First-principles data

## Si in Fd-3m, cubic, (111) cleavage through a layer of substitutional As on Si sites, 3.9 As per nm² or 1 per 2 primitive cells of the plane, neutral cell, cut between atomic planes 2.36 Å apart
DFT-r2SCAN results
rigid separation energy in the large-separation limit: 2.087 J/m²

## TaN (tantalum nitride) in P-6m2, hexagonal, (10-10) cleavage through a layer of substitutional Cl on N sites, WC-type structure, 2.95 Cl per nm² or 1 per 4 primitive cells of the plane, neutral cell, cut between atomic planes 1.70 Å apart, with N outermost on one side and Ta on the other
DFT-r2SCAN results
remark: r2SCAN probably overstates the clean faces' magnetism
rigid decohesion energy at an opening of 0.25 Å: 0.601 J/m²
rigid decohesion energy at an opening of 0.45 Å: 1.543 J/m²
rigid decohesion energy at an opening of 0.65 Å: 2.527 J/m²
rigid decohesion energy at an opening of 0.9 Å: 3.560 J/m²
rigid decohesion energy at an opening of 1.4 Å: 4.348 J/m²
rigid decohesion energy at an opening of 2.2 Å: 4.390 J/m²

## TiSi2 (titanium silicide) in Cmcm, orthorhombic, cleavage fracture on (011) planes, C49 structure, axes a < c < b, a corrugated cut whose sides interlock by 0.40 Å, with Si outermost on both sides
DFT-r2SCAN results
remark: this cut was chosen for its relaxed work, and a flat one may break fewer bonds
rigid decohesion energy at an opening of 0.15 Å: 0.135 J/m²
rigid decohesion energy at an opening of 0.3 Å: 0.469 J/m²
rigid decohesion energy at an opening of 0.45 Å: 0.920 J/m²
rigid decohesion energy at an opening of 0.6 Å: 1.420 J/m²
rigid decohesion energy at an opening of 0.8 Å: 2.064 J/m²
rigid decohesion energy at an opening of 1.05 Å: 2.648 J/m²

## AlN (aluminum nitride) in P6_3mc, hexagonal, cleavage fracture on (10-11) planes, wurtzite structure, cut between atomic planes 0.39 Å apart, with Al outermost on both sides
DFT-r2SCAN results
rigid decohesion energy at an opening of 0.15 Å: 0.237 J/m²
rigid decohesion energy at an opening of 0.3 Å: 0.811 J/m²
rigid decohesion energy at an opening of 0.45 Å: 1.566 J/m²
rigid decohesion energy at an opening of 0.6 Å: 2.398 J/m²
rigid decohesion energy at an opening of 0.8 Å: 3.516 J/m²
rigid decohesion energy at an opening of 1.05 Å: 4.804 J/m²

## IrAl3 intermetallic in P6_3/mmc, hexagonal, cleavage fracture on (11-20) planes, Na3As-type structure, cut between atomic planes 2.13 Å apart, with Ir and Al outermost on both sides
DFT-r2SCAN results
rigid decohesion energy at an opening of 1.05 Å: 2.114 J/m²
rigid decohesion energy at an opening of 1.4 Å: 2.549 J/m²
rigid decohesion energy at an opening of 1.9 Å: 2.850 J/m²
rigid decohesion energy at an opening of 2.6 Å: 3.025 J/m²
rigid decohesion energy at an opening of 3.6 Å: 3.116 J/m²
rigid separation energy in the large-separation limit: 3.146 J/m²

## Ti2N (titanium nitride) in P4_2/mnm, tetragonal, cleavage fracture on (101) planes, anti-rutile-type structure, cut between atomic planes 1.05 Å apart, with Ti outermost on both sides
DFT-r2SCAN results
remark: r2SCAN probably overstates the clean faces' magnetism
rigid decohesion energy at an opening of 0.15 Å: 0.186 J/m²
rigid decohesion energy at an opening of 0.3 Å: 0.616 J/m²
rigid decohesion energy at an opening of 0.45 Å: 1.161 J/m²
rigid decohesion energy at an opening of 0.53 Å: 1.467 J/m²
rigid decohesion energy at an opening of 0.6 Å: 1.736 J/m²
rigid decohesion energy at an opening of 0.8 Å: 2.468 J/m²

## CoSi2 in Fm-3m, cleavage through a sheet of C on Si sites in the (111) plane, fluorite-type structure, 2.05 C per nm² or 1 per 4 primitive cells of the plane, neutral cell, cut between atomic planes 1.53 Å apart, with Si outermost on both sides
DFT-r2SCAN results
remark: r2SCAN probably overstates the clean faces' magnetism
rigid separation energy in the large-separation limit: 3.573 J/m²

## Ir in Fm-3m, cubic, (111) cleavage through a layer of substitutional Ni on Ir sites, 3.91 Ni per nm² or 1 per 4 primitive cells of the plane, neutral cell, cut between atomic planes 2.22 Å apart
DFT-r2SCAN results
remark: r2SCAN probably overstates the clean faces' magnetism
rigid separation energy in the large-separation limit: 5.149 J/m²

## CuAl2 intermetallic in I4/mcm, tetragonal, cleavage fracture on (101) planes, C16 structure, cut between atomic planes 1.20 Å apart, with Al outermost on both sides
DFT-r2SCAN results
rigid decohesion energy at an opening of 0.15 Å: 0.080 J/m²
rigid decohesion energy at an opening of 0.3 Å: 0.262 J/m²
rigid decohesion energy at an opening of 0.45 Å: 0.498 J/m²
rigid decohesion energy at an opening of 0.55 Å: 0.668 J/m²
rigid decohesion energy at an opening of 0.6 Å: 0.753 J/m²
rigid decohesion energy at an opening of 0.8 Å: 1.079 J/m²

## SiO2 in P3_121, trigonal, cleavage fracture on (01-12) planes, α-quartz structure, cut between atomic planes 0.23 Å apart, with O outermost on one side and Si on the other
DFT-r2SCAN results
remark: may depend on the slab's thickness; the indices depend on the axes' setting, which may be turned 180° about c from the usual one
rigid separation energy in the large-separation limit: 6.950 J/m²

## Cu3Pt intermetallic in Pm-3m, cubic, cleavage fracture on (111) planes, L12 structure, cut between atomic planes 2.13 Å apart, with Cu and Pt outermost on both sides
DFT-r2SCAN results
rigid decohesion energy at an opening of 1.4 Å: 2.447 J/m²
rigid decohesion energy at an opening of 1.9 Å: 2.840 J/m²
rigid decohesion energy at an opening of 2.6 Å: 3.092 J/m²
rigid decohesion energy at an opening of 3.6 Å: 3.200 J/m²
rigid separation energy in the large-separation limit: 3.228 J/m²

## Cu3Sn intermetallic in Pmmn, orthorhombic, cleavage fracture on (010) planes, D0a structure, axes b < c < a, cut between atomic planes 2.14 Å apart, with Cu and Sn outermost on both sides
DFT-r2SCAN results
rigid decohesion energy at an opening of 0.15 Å: 0.083 J/m²
rigid decohesion energy at an opening of 0.3 Å: 0.275 J/m²
rigid decohesion energy at an opening of 0.45 Å: 0.516 J/m²
rigid decohesion energy at an opening of 0.53 Å: 0.652 J/m²
rigid decohesion energy at an opening of 0.6 Å: 0.771 J/m²
rigid decohesion energy at an opening of 0.8 Å: 1.093 J/m²

## Y in P6_3/mmc, hexagonal, cleavage fracture on (11-20) planes, cut between atomic planes 1.84 Å apart
DFT-r2SCAN results
remark: a lower, probably false magnetic state was set aside
rigid decohesion energy at an opening of 1.05 Å: 0.737 J/m²
rigid decohesion energy at an opening of 1.4 Å: 1.045 J/m²
rigid decohesion energy at an opening of 1.9 Å: 1.428 J/m²
rigid decohesion energy at an opening of 2.6 Å: 1.811 J/m²
rigid decohesion energy at an opening of 3.6 Å: 2.091 J/m²
rigid separation energy in the large-separation limit: 2.242 J/m²

## Ti2AlC in P63/mmc, cleavage on the (0001) plane, MAX-phase structure, cut between atomic planes 2.28 Å apart, with Ti outermost on one side and Al on the other
DFT-r2SCAN results
remark: r2SCAN probably overstates the clean faces' magnetism
rigid decohesion energy at an opening of 0.15 Å: 0.089 J/m²
rigid decohesion energy at an opening of 0.3 Å: 0.313 J/m²
rigid decohesion energy at an opening of 0.45 Å: 0.629 J/m²
rigid decohesion energy at an opening of 0.6 Å: 0.999 J/m²
rigid decohesion energy at an opening of 0.8 Å: 1.525 J/m²
rigid decohesion energy at an opening of 0.87 Å: 1.712 J/m²